## Mo on Ta's site in amorphous TaC, mean over sites
r²SCAN results
remark: not checked against measurements; a learned potential made the glass; sites were chosen for an easy hop of the host's atom
attractive interaction energy with a neighbouring Ta vacancy (negative if repulsive): -0.20 eV
hopping barrier to a neighbouring vacant Ta site: 1.41 eV
activation energy offset from tantalum self-diffusion by vacancy hopping (migration energy difference minus vacancy binding energy): 0.19 eV

## the reaction MoI4(g) + 4/3 NH3(g) → Mo(s) + 2/3 N2(g) + 4 HI(g)
rev-vdW-DF2 results
remark: this method missed its lab check, putting depositions too far uphill
reaction energy (electronic): 2.07 eV
Gibbs free energy of reaction at 200 °C and 1 bar partial pressure of each gas: 0.19 eV
Gibbs free energy of reaction at 300 °C and 1 bar partial pressure of each gas: -0.09 eV
Gibbs free energy of reaction at 400 °C and 1 bar partial pressure of each gas: -0.38 eV

## 4H-SiC, Mo(Si), on the quasi-cubic site of Si, net spin 1 μB at charge +1 and 2 μB at charge 0
DD-r2SCAN + one-dimensional multiphonon theory with HSE06 coupling results
remark: from an extrapolated curve; other routes probably dominate; such values missed their lab check badly, and real capture can be far faster
direct non-radiative multiphonon capture cross-section for holes at room temperature, defect initially in charge state 0: 1.4e-19 cm²

## amorphous Ga-Zn oxide (Ga:Zn = 1:1), Ga atom (bonded to 5 O; to 4 O without the defect; 2.39 Å from the defect) at an O vacancy holding two H (charge +2; as one H on metal and a hydroxyl; the missing O was bonded to 2 Ga and 2 Zn; nearest metals Ga at 1.8 Å, Zn at 2.6 Å, Zn at 2.9 Å, Ga at 3.0 Å and Zn at 3.1 Å)
LAK on r2SCAN geometries results
remark: such values missed their lab check; a learned potential made the glass
NQCC C_Q for Ga-71: 19.3 MHz

## elementary step CH3NCCH2* + O* → CH2CNCH2* + OH* on Cu(111)
harmonic transition-state theory on optB88-vdW//rev-vdW-DF2 results
remark: the same calculation in rev-vdW-DF2 missed its lab check on barriers
common logarithm of the rate constant of the forward reaction in s⁻¹ per site, at 200 °C and unit coverages: 6.4
common logarithm of the rate constant of the forward reaction in s⁻¹ per site, at 300 °C and unit coverages: 7.5
common logarithm of the rate constant of the forward reaction in s⁻¹ per site, at 400 °C and unit coverages: 8.3
300 °C reverse rate constant per site at unit coverages, log10(k/s⁻¹): 5.0

## gas-phase dissociation SbMe2(SMe) → SbMe2 + SMe
CCSD(T)//ωB97X-D3(BJ) results
remark: not checked against measurements
energy required to break the bond at T = 0 K: 2.54 eV

## isolated Ne⁰–Hf⁰ atom pair, lowest electronic state found, relative to the separate atoms
scalar-relativistic LDA results
remark: not checked against measurements; lacks spin-orbit coupling, which matters here
interatomic potential at 0.8 Å: 188.2 eV
interatomic potential at 0.9 Å: 115.7 eV
interatomic potential at 1 Å: 73.35 eV
interatomic potential at 1.1 Å: 46.95 eV
interatomic potential at 1.2 Å: 29.93 eV
interatomic potential at 1.3 Å: 18.94 eV

## amorphous oxide with a metal composition of In:Ga:Zn = 1:1:2, O atom (bonded to 2 Ga and 1 Zn; to 1 In and 2 Ga without the defect; 2.55 Å from the defect) at interstitial H (charge +1; as a hydroxyl; nearest metals In at 2.5 Å, In at 2.6 Å, Zn at 2.7 Å, In at 2.8 Å and Zn at 2.8 Å)
r²SCAN results
remark: not checked against measurements; a learned potential made the glass; without the cell's charged background, about 0.2 eV higher per unit of positive charge; with the core hole its sign may differ
ΔE_B(O 1s, initial state) with respect to the pristine-film O average: 0.28 eV
O 1s BE shift (initial state only, same atom, defective minus pristine): -0.07 eV

## one Co atom on free-standing pristine monolayer 1T-SnS2, at the transition state for passing through
r2SCAN+rVV10 results
E_def of the sheet: 3.57 eV

## aqueous conversion of [Zn(C2H8N2)(H2O)4]²⁺ (octahedral, singlet, ligand bound by 2 amine N) to [Zn(C2H8N2)(H2O)3]²⁺ (trigonal bipyramidal, singlet, ligand bound by 2 amine N), balanced by liquid water; ligand, in any protonation state: ethylenediamine
r2SCAN-D4/SMD//B3LYP-D4 with no outer waters results
remark: not checked against measurements
ΔG⦵ at 25 °C: 5.7 kJ/mol

## NH3-induced Si-Br cleavage in Si(SiH3)3-Br (halogen-etched Si cluster model, aqueous), 3 further explicit waters, etchant at 1 mol/L, associative path
PBE0-D3(BJ)/SMD//B3LYP-D4 results
remark: this method missed its lab check
ΔG(separated reactants → reactant complex) at 25 °C: 28.1 kJ/mol
Gibbs free energy of the first transition state (Si-N bond formation) relative to the separated reactants at 25 °C: 47.5 kJ/mol
ΔG of the adduct intermediate with respect to the separate reactants at 25 °C: -0.8 kJ/mol
ΔG_PC relative to isolated reactants (T = 25 °C): 3.2 kJ/mol

## clean RuAl(110) surface, C atom (bonded to H, 2 C and Hf) of intact adsorbed HfCp(NMe2)3, coverage 1.00 per nm²
r2SCAN on r2SCAN+rVV10 geometries results
remark: partly dissociated, with a bond stretched by over 18%; at best metastable, as a reacted form is lower
Bader charge on C in the ground state: -0.52 e
Bader atomic charge q(C) in the core-hole final state, hole charge counted: -1.24 e
increase in the adsorbate's Bader electron population with the core hole (an overestimate of the charge transfer): 0.77

## bare W(110) surface, reaction Hf(OiPr)4 → C12H27HfO4* + H* (by C-H scission; Hf(OiPr)4 = tetraisopropoxohafnium) at a full inhibitor layer of (dimethylamino)trimethylsilane (bound by SiMe3(NMe2) → SiC5H14N* + ½ H2; 2.0 per nm²), 1.48 nm² cell, gas at 10 Pa
transition-state theory on optB88-vdW//r2SCAN+rVV10 results
remark: not checked against measurements; an unconfirmed saddle; assumes that the H is carried off; the inhibitors move aside, over an unknown barrier; with estimated vibrations
log10 of the net rate per site in s⁻¹ at 150 °C, for this reaction in the absence of competing ones: -8.8
log10 of the net rate per site in s⁻¹ at 250 °C, for this reaction in the absence of competing ones: -8.4
log10 of the net rate per site in s⁻¹ at 350 °C, for this reaction in the absence of competing ones: -8.0

## hydroxylated monoclinic ZrO2(-111), with 4.5 bridging OH per nm², reaction O-[C3H9Si]* + HfCl4 → O-HfCl3* + [C3H9Si]Cl at a full inhibitor layer of (dimethylamino)trimethylsilane (bound by SiMe3(NMe2) + H* → SiC3H9* + C2H7N; 3.0 per nm²), less one molecule per cell,, 1.33 nm² cell, gas at 10 Pa
transition-state theory on r2SCAN+rVV10 results
remark: not checked against measurements; with estimated vibrations
log10 of the net rate per site in s⁻¹ at 150 °C, for this reaction in the absence of competing ones: -3.3
log10 of the net rate per site in s⁻¹ at 250 °C, for this reaction in the absence of competing ones: -0.1
log10 of the net rate per site in s⁻¹ at 350 °C, for this reaction in the absence of competing ones: 2.0

## tetragonal La2Cu2In (P4/mbm), r2SCAN structure
PBEsol + Boltzmann transport with a constant mean free path results
remark: the same calculation in r2SCAN missed its lab check; the mean Hall coefficient's sign depends on the scattering that is assumed
normal Hall coefficient at 295 K (low field along a, negative for n-type conduction): 0.953 ×10⁻¹⁰ m³/C
low-field ordinary Hall coefficient R_H at 295 K for B ∥ c: 3.08 ×10⁻¹⁰ m³/C
ordinary ⟨R_H⟩ (295 K, B → 0, orientation average): 1.66 ×10⁻¹⁰ m³/C

## otherwise H-terminated Ge(001)-(2×1), reaction SiH2Cl2(g) → SiHCl2* + H* (dissociative adsorption) at the two atoms of one dimer (bare Ge and bare Ge), 2.56 nm² cell
r2SCAN+rVV10 results
remark: not checked against measurements
energy of adsorption before reaction, with negative values for bound states: -0.41 eV
reaction energy ΔE, separated reactants → product: -1.81 eV